{"compound": "ordered Sr0.5Ca0.5O", "space_group": "I41/amd", "system": "-1.5% uniaxial strain parallel to [110]", "method": "r²SCAN", "average strain perpendicular to the loading direction [%]": 0.352}
{"compound": "CsNaLiTaS4", "space_group": "I-4", "system": "2 GPa", "method": "HSE06", "average volume per atom [Å³ per atom]": 26.1}
{"compound": "Mn2RuC6P6", "space_group": "P-31m", "method": "PBEsol", "remark": "not the ground state", "electronic density of states near the Fermi level (within about 0.4 eV) [states/eV per atom]": 0.333, "spin polarization near the Fermi level [%]": -14.51, "VRH shear modulus G [GPa]": 5.65, "isotropic Young's modulus in the Voigt–Reuss–Hill (VRH) scheme [GPa]": 15.40, "single-crystal elastic constant C11 [GPa]": 40.16, "single-crystal elastic constant C12 [GPa]": 25.17}
{"compound": "Y2H2SeS3", "space_group": "Pm", "system": "-0.75% uniaxial strain parallel to [010]", "method": "HSE06+D3(BJ)", "calculated direct band gap [eV]": 3.050, "energy difference ΔE with respect to the unstrained lattice [meV per atom]": 0.297, "tension-positive uniaxial stress [GPa]": -0.607}
{"compound": "Ir3Au", "space_group": "R-3m", "system": "+2% equibiaxial strain in (0001), other strain components zero", "method": "SevenNet-0 (machine-learned potential)", "remark": "without LO-TO splitting", "top zone-centre optical mode [cm^-1]": 144}
{"compound": "Rh3Cd2Sb", "space_group": "P-3m1", "method": "HSE06", "electronic density of states near the Fermi level (within about 0.2 eV) [states/eV per atom]": 0.444}
{"compound": "ordered In0.2Ga0.8P", "space_group": "R3m", "method": "r²SCAN", "average volume per atom [Å³ per atom]": 21.3}
{"compound": "chalcopyrite ZnSnSb2", "method": "HSE06", "calculated bandgap [eV]": 0.48, "expt.": "band gap = 0.4 eV (chalcopyrite, 298 K)"}
{"compound": "TaNb5", "space_group": "Cmmm", "method": "HISS", "frequency of the lowest Γ-point optical mode (negative values denote imaginary frequencies) [cm^-1]": 110.2}
{"compound": "Ti2CuIn", "space_group": "P4/mmm", "system": "on the lattice of Ti2PdIn", "method": "PBEsol", "electronic density of states near the Fermi level (within about 0.2 eV) [states/eV per atom]": 1.256, "average band velocity magnitude at E_F [10⁵ m/s]": 2.887, "spin polarization near the Fermi level [%]": -4.03}
{"compound": "ordered Ga0.75Al0.25N", "space_group": "P3m1", "method": "PBEsol on HSE06 bands+SOC", "direction-averaged μ_e at 300 K [cm2/V·s]": 1310, "μ_e,ab (300 K) [cm2/V·s]": 1367, "c-axis electron mobility μ_n (300 K) [cm2/V·s]": 1195, "directionally averaged electron mobility in the plane of the applied strain at T = 300 K [cm2/V·s]": 1367, "μ_e,⊥(300 K) along the strain-plane normal [cm2/V·s]": 1195, "μ_p at 300 K (isotropic average) [cm2/V·s]": 42.68, "expt.": "Ga0.75Al0.25N (alloy, amorphous): electron mobility = 63.1 cm²/(V s) (film, 4.6e+10 carriers per cm³, Hall mobility, undoped, pulsed laser deposited)"}
{"compound": "ScGaAlN3", "space_group": "Imm2", "system": "+0.75% uniaxial strain along [010]", "method": "SCAN+rVV10", "average volume per atom [Å³ per atom]": 9.7}
{"compound": "AgAl", "space_group": "P4/mmm", "method": "HSE03", "calculated bandgap [eV]": 0.00}
{"compound": "Si2SeO3", "space_group": "C2", "method": "PBEsol", "aggregate shear-wave velocity V_S [km/s]": 3.063, "Θ_D (elastic) [K]": 384.6}
{"compound": "TiSiC2", "space_group": "P3m1", "system": "-3% uniaxial strain parallel to [0001]", "method": "OFR2", "energy difference ΔE with respect to the unstrained lattice [meV per atom]": 5.059, "tension-positive uniaxial stress [GPa]": -4.064}
{"compound": "Ca2YZn3", "space_group": "P4/mmm", "method": "optB88-vdW", "average volume per atom [Å³ per atom]": 23.6}
{"compound": "KPdO6Br", "space_group": "P312", "method": "r2SCAN+D3(BJ)-ATM", "remark": "doubtful", "average electron effective mass [m_0]": 2.27}
{"compound": "Ga2AlBN4", "space_group": "P-42m", "method": "PBEsol", "remark": "without LO-TO splitting", "top zone-centre optical mode [cm^-1]": 752}
{"compound": "H2I3", "space_group": "Fdd2", "method": "BEEF-vdW", "remark": "doubtful: it relaxed to a cell whose proportions differ from the given one's by over 8%", "average volume per atom [Å³ per atom]": 33.9}
{"compound": "Sc3S2", "space_group": "R-3m", "system": "uniaxially strained by +2.4% along [0001], zero transverse strain", "method": "HISS", "calculated bandgap [eV]": 0.00}
{"compound": "GeO2", "space_group": "I-4m2", "method": "HSE06", "mass per unit volume [g/cm3]": 3.289, "nearest-neighbor distance averaged over all atoms [Å]": 1.738, "lattice constant a [Å]": 9.081, "cell parameter along the c axis [Å]": 5.124, "average of the 4 shortest interatomic distances from the Ge site [Å]": 1.740, "expt.": "GeO2 (amorphous): density = 3.629 g/cm³"}
{"compound": "Ti3Mo2Si3C8", "space_group": "P3m1", "method": "SCAN", "electronic density of states near the Fermi level (within about 0.4 eV) [states/eV per atom]": 0.319}
{"compound": "Ge3TiO8", "space_group": "Pmmm", "system": "fixed Ge3SiO8 cell", "method": "HSE06", "calculated bandgap [eV]": 3.32}
{"compound": "KrCl2", "space_group": "P42/mnm", "method": "GW (G₀W₀@r2SCAN)", "calculated bandgap [eV]": 7.44}
{"compound": "Zr6AlN", "space_group": "R-3", "method": "r2SCAN+D3(BJ)", "average volume per atom [Å³ per atom]": 19.7}
{"compound": "K2HgGeSe4", "space_group": "I-42m", "method": "PET-OMAD-S (machine-learned potential)", "single-crystal elastic constant C44 [GPa]": 6.55, "Poisson's ratio (Voigt–Reuss–Hill average)": 0.289, "longitudinal wave velocity of the polycrystalline aggregate [km/s]": 2.657, "aggregate shear-wave velocity V_S [km/s]": 1.448, "Θ_D (elastic) [K]": 160.6}
{"compound": "EuOF", "space_group": "R-3m", "method": "HSE06", "maximum local spin moment [Bohr magnetons]": 5.964}
{"compound": "Ga2NAs", "space_group": "P-4m2", "system": "applied [110]–[001] shear of +1.5%", "method": "r²SCAN", "calculated direct band gap [eV]": 0.146}
{"compound": "La6InAgZn4", "space_group": "I4/mmm", "system": "uniaxially strained by +2.4% along [001], zero transverse strain", "method": "r²SCAN", "electronic density of states near the Fermi level (within about 0.4 eV) [states/eV per atom]": 0.934, "energy difference ΔE with respect to the unstrained lattice [meV per atom]": 3.300, "tension-positive uniaxial stress [GPa]": 1.517}
{"compound": "Li2MgSnS4", "space_group": "P2/m", "method": "HSE06", "average electron effective mass [m_0]": 0.42}
{"compound": "InSbF6", "space_group": "C2/m", "method": "PBEsol", "static dielectric constant ε_0": 9.2}
{"compound": "ordered NaMgSb0.5As0.5", "space_group": "P4/nmm", "system": "(2+2) SL", "method": "HSE06", "heat of formation [eV per atom]": -0.67}